Calculated properties

[r2SCAN] amorphous In-Ga-Zn-O (In:Ga:Zn = 2:3:1), In atom (bonded to 6 O; to 5 O without the defect; 3.92 Å from the defect) at an O vacancy holding one H (charge -1; as H on metal; the missing O was bonded to 1 In, 2 Ga and 1 Zn; nearest metals Ga at 1.6 Å, Ga at 1.8 Å, Zn at 2.5 Å, In at 2.8 Å and Ga at 3.3 Å) (remark: such values missed their lab check, which had only other elements; a learned potential made the glass; metals trap two of the electrons, and in HSE06 such forms are almost never as stable as charge +1): quadrupole coupling C_Q of ¹¹⁵In = -199 MHz, field-gradient asymmetry η = 0.63
[r2SCAN] amorphous In-Ga-O with In:Ga = 2:1, In atom (bonded to 6 O at 2.10 to 2.49 Å), pristine, quenched model 7 (remark: such values missed their lab check, which had only other elements; a learned potential made the glass): quadrupole coupling C_Q of ¹¹⁵In = 199 MHz, field-gradient asymmetry η = 0.51
[LAK on r²SCAN geometries] amorphous In-Ga oxide (In:Ga = 3:1), In atom (bonded to 5 O; 3.75 Å from the defect) at an O vacancy holding two H (charge 0; as two H on metals; the missing O was bonded to 2 In and 2 Ga; nearest metals Ga at 1.8 Å, In at 2.3 Å, Ga at 2.5 Å, In at 2.6 Å and Ga at 3.5 Å) (remark: such values missed their lab check, which had only other elements; a learned potential made the glass): quadrupole coupling C_Q of ¹¹⁵In = -246 MHz
[HSE06 on r²SCAN geometries] amorphous In-Zn oxide (In:Zn = 5:1), In atom (bonded to 6 O at 2.12 to 2.59 Å), defect-free, quenched sample 5 (remark: such values missed their lab check, which had only other elements; a learned potential made the glass): quadrupole coupling C_Q of ¹¹⁵In = 156 MHz